Calculated properties

1. BaP2O6 in C2: r2SCAN meta-GGA heat of formation -2.7 eV/atom
2. O6ScSr2Ta in P21/c, monoclinic: HSE06 hybrid DFT magnetization M 0.0 μB/atom
3. Na2PdSe2 in Immm, orthorhombic: r²SCAN+rVV10 heat of formation -0.9 eV/atom
4. Li3PS4 in Pmn21, orthorhombic: HSE06 hybrid DFT computed minimum direct energy gap 3.93 eV
5. Cr3SiTa2 in P63/mmc, hexagonal: r2SCAN meta-GGA heat of formation -0.3 eV/atom
6. AsCa4OSb in Pnma, orthorhombic: r²SCAN+rVV10 magnetization M 0.0 μB/atom
7. AgCr2InTe4 in I-42m, tetragonal: r²SCAN+rVV10 maximum magnetic moment on an individual atom 3.68 μB, magnetic polarization J 0.37 T, absolute DOS spin polarization at EF 100 %, E(lowest non-FM order) − E(FM) 46 meV per magnetic atom
8. AgPSe3 in C2/m: r²SCAN+rVV10 computed Eg 1.0 eV
9. ZrWC2 in P63/mmc: r2SCAN meta-GGA V/N 12 Å³ per atom
10. chalcopyrite LiGaTe2 in I-42d: an optimally tuned hybrid (PBE-based, with a spin-orbit correction) computed energy difference ΔEg between the smallest direct and fundamental band gaps using the optimally tuned (OT) hybrid 0.15 eV
11. CoO3Tc in P1, triclinic: r2SCAN meta-GGA V/N 11 Å³ per atom
12. F6MnNaNi in P1, triclinic: r²SCAN+U V/N 13 Å³ per atom
13. Li4S7Ta2 in Cm, monoclinic: r2SCAN meta-GGA magnetization M 0.0 μB/atom
14. NaPb3 in I4/mmm: r2SCAN meta-GGA magnetization M 0.0 μB/atom
15. AgLiLuMg in F-43m, cubic: r2SCAN meta-GGA heat of formation 0.0 eV/atom
16. HfPt4 in P4/mmm, tetragonal: r2SCAN meta-GGA density 19.98 g/cm³, formation energy ΔEcp relative to the most competing phases 16 meV atom⁻¹, cohesion energy 6.74 eV/atom, DOS at the Fermi level 0.49 per eV per atom
17. Mg3Si4Y2Zr in Amm2, orthorhombic: r2SCAN meta-GGA elastic shear modulus 64 GPa, Young modulus 153 GPa
18. Co3F15Fe2 in C2/c, monoclinic, transition: Néel: r²SCAN+U fit to orders, Monte Carlo T_N (fit to magnetic configurations) 383 K
19. FeSe2Tl in C2/m, monoclinic, transition: Néel: r²SCAN linear response paramagnetic Curie temperature θp from linear-response theory -2283 K, magnon bandwidth from linear-response theory 235 meV, spin-wave velocity vsw from linear-response theory 96.7 km/s
20. NaMgBi in P4/nmm: r2SCAN meta-GGA heat of formation -0.5 eV/atom
21. FeIrOs in Amm2, orthorhombic: r2SCAN meta-GGA maximum magnetic moment on an individual atom 2.88 μB, magnetic polarization J 0.00 T, absolute DOS spin polarization at EF 0.0 %, E(lowest non-FM order) − E(FM) -120.4 meV per magnetic atom
22. As2BaOTi2 in P4/mmm, tetragonal, double counting: fixed, kelvin: 600: PBEsol+DMFT at 600 K with a fixed double counting magnetic-ion character at the poorer band edge in DMFT, set to 0 if gapless or if a wide band determines the gap 0.0 %
23. Cs2NiSb2 in Cmcm, orthorhombic: r2SCAN meta-GGA magnetization M 0.0 μB/atom
24. GaMoNb5Rh in Pmm2, orthorhombic: DFT (PBE) heat of formation -0.2 eV/atom
25. Pt2RhO4 in P42/mmc: r2SCAN meta-GGA (remark: the magnetic order is undecided) magnetization M 0.0 μB/atom
26. marcasite FeS2 in Pnnm, orthorhombic: r2SCAN meta-GGA heat of formation -0.5 eV/atom; vs expt.: formation enthalpy -169.5 kJ/mol (marcasite, 298.15 K)
27. As2CoKNi in I-4m2, tetragonal: r2SCAN meta-GGA V/N 20 Å³ per atom
28. LaLiS2 in Pna21, orthorhombic: r2SCAN meta-GGA density 3.56 g/cm³, formation energy ΔEcp relative to the most competing phases 66 meV atom⁻¹, cohesion energy 4.94 eV/atom
29. InTe3YZn in Cmcm, orthorhombic: r²SCAN+rVV10 heat of formation -0.9 eV/atom
30. K2NaFeF6 in Fm-3m: DFT (PBE) density 2.96 g/cm³, formation energy ΔEcp relative to the most competing phases -24 meV atom⁻¹, cohesion energy 4.09 eV/atom
31. B4CScV2 in P63/mmc, hexagonal, without spin polarization: r2SCAN meta-GGA heat of formation -0.8 eV/atom
32. Cu2MoSe4 in I-42m: optB86b-vdW computed Eg 0.8 eV